Simulation summary

At the optPBE-vdW level, tetragonal FePtCaSi2 [I-4m2] shows a volume of 16.5 Å³ per atom.
According to hybrid DFT (HSE06), tetragonal NiPdGe [P4/nmm] (+1.5% uniaxial strain along [110]) has a volume of 13.5 Å³ per atom.
At the DFT (r2SCAN) level, orthorhombic AlInYLa [Imm2] shows a volume of 27.2 Å³ per atom.
According to DFT (r2SCAN), cubic GaAuTi [F-43m] has a volume of 18.5 Å³ per atom.
At the r²SCAN+SOC level, cubic WZr3 [Pm-3n] shows a volume of 20.7 Å³ per atom.
According to PET-OMat-S (machine-learned potential), tetragonal In2Rh [P4/mmm] has a volume of 21.8 Å³ per atom.
At the DFT (r2SCAN) level, orthorhombic Al2Ga2InN5 [Imm2] shows a volume of 11.7 Å³ per atom.
According to rev-vdW-DF2, orthorhombic BaAsF [Cmcm] (+1% biaxial strain in the (001) plane) has a volume of 24.5 Å³ per atom.